Computed values

alpha-cristobalite SiO2(101) with a surface Cl concentration of 4.9 atoms nm⁻², reaction Cl* + HfCp(NMe2)3 → NMe2* + Hf(C5H5)Cl(NMe2)2 (HfCp(NMe2)3 = (cyclopentadienyl)tris(dimethylamido)hafnium), 1.63 nm² cell
functional: r²SCAN+rVV10
remark: not checked against measurements
reaction energy before product desorption, relative to the separated reactants: -1.53 eV
energy of the separated products relative to the separated reactants: -1.10 eV
ΔE_des (gaseous product): 0.44 eV

amorphous HfO2 with 6.7 OH per nm², carrying the product of Mo(CO)6 → Mo(CO)5* + CO, H2 adsorbed, 1.19 nm² cell, gas at 10 Pa
functional: transition-state theory on optB88-vdW//r²SCAN+rVV10
remark: not checked against measurements; one patch of a glass that a learned potential made
log₁₀ of the equilibrium fractional surface coverage of the undissociated molecule at 250 °C, reactions excluded: -7.7

Ru(0001) (clean surface), reaction HfCl4 → HfCl3* + Cl* at a full inhibitor layer of butylsilane (bound by SiH3(nBu) → SiC4H10* + H2; 6.3 per nm²), less one molecule per cell,, 1.57 nm² cell, gas at 10 Pa
functional: transition-state theory on rev-vdW-DF2//r²SCAN+rVV10
remark: not checked against measurements; from a constrained structure, not a true saddle; the inhibitors move aside, over an unknown barrier; the product can fall back, so it assumes a further step that takes 1 s; the reference layer relaxed to a lower form; the top may be a constrained point on the way into the layer; with estimated vibrations
log10 of the net rate per site in s⁻¹ at 150 °C, for this reaction in the absence of competing ones: -28.2
log10 of the net rate per site in s⁻¹ at 250 °C, for this reaction in the absence of competing ones: -23.5
log10 of the net rate per site in s⁻¹ at 350 °C, for this reaction in the absence of competing ones: -21.7

hydroxylated hexagonal La2O3(0001), with 10.0 OH per nm², tricarbonyl(trimethylenemethane)ruthenium adsorbed, 1.20 nm² cell
functional: transition-state theory on rev-vdW-DF2//r²SCAN+rVV10
remark: not checked against measurements; includes a rearrangement of the surface; the slab has a lower form; the surface has many forms, and lower ones may exist
activation energy of non-dissociative desorption at 250 °C (Arrhenius): 0.48 eV
base-10 logarithm of the rate constant for desorption of the intact molecule in s⁻¹ at 150 °C: 11.4
base-10 logarithm of the rate constant for desorption of the intact molecule in s⁻¹ at 250 °C: 12.5

Mo(110) (clean surface), reaction Si(NCO)4 → Si(NCO)3* + NCO* at a full inhibitor layer of butanethiol (bound by BuSH → C4H9S* + ½ H2; 5.9 per nm²), 1.54 nm² cell
functional: optB88-vdW//r²SCAN+rVV10
remark: not checked against measurements; the inhibitors move aside, over an unknown barrier; the top may be a constrained point on the way into the layer
transition-state energy relative to the separated reactants: 2.77 eV
transition-state destabilization by the inhibitor (positive if raised), inhibited minus uninhibited surface at their respective best sites: 6.21 eV

W(110) (clean surface), reaction [C6H12BO2]* + HfCl4 → Cl* + [C6H12BO2]HfCl3* at a full inhibitor layer of pinacolborane (bound by HBpin → BC6H12O2* + ½ H2; 2.7 per nm²), 1.48 nm² cell
functional: r²SCAN+rVV10
remark: not checked against measurements; the top may be a constrained point on the way into the layer
transition-state energy relative to the separated reactants: 1.55 eV

bare TiN(100), bis(acetylacetonato)dicarbonylruthenium adsorbed on a full inhibitor layer of aniline (bound by aniline → C6H6N* + ½ H2; 4.5 per nm²), 1.78 nm² cell
functional: transition-state theory on r²SCAN+rVV10
remark: not checked against measurements; with estimated vibrations
base-10 logarithm of the rate constant for desorption of the intact molecule in s⁻¹ at 150 °C: 12.5

Cu(111) (clean surface), reaction Ru(chd)(CO)3 → Ru(chd)(CO)2* + CO* (Ru(chd)(CO)3 = tricarbonyl(1,3-cyclohexadiene)ruthenium) at a full inhibitor layer of acetylacetone (enol) (bound by Hacac → C5H7O2* + ½ H2; 2.7 per nm²), less one molecule per cell,, 1.48 nm² cell, gas at 10 Pa
functional: transition-state theory on r²SCAN+rVV10
remark: not checked against measurements; the inhibitors move aside, over an unknown barrier; the product can fall back, so it assumes a further step that takes 1 s; with estimated vibrations
log10 of the net rate per site in s⁻¹ at 150 °C, for this reaction in the absence of competing ones: 2.5
log10 of the net rate per site in s⁻¹ at 250 °C, for this reaction in the absence of competing ones: 1.3
log10 of the net rate per site in s⁻¹ at 350 °C, for this reaction in the absence of competing ones: -1.0

Al2O3 (amorphous, bare surface), inhibitor layer of (dimethylamino)trimethylsilane (bound by SiMe3(NMe2) → SiC4H12N* + CH3*), 1.11 nm² cell
functional: r²SCAN+rVV10
remark: this method missed its lab check on layers' densities and losses; one more molecule would fit; one patch of a glass that a learned potential made
number of molecules per unit area at saturation (until sites run out or further molecules gain over 0.6 eV less than the first): 0.9 molecules per nm²